DFT results

formula  system  theory  total (electronic + ionic) dielectric constant
chalcopyrite CuBS2  +2.25% (100) biaxial strain  GGA-PBEsol  9.9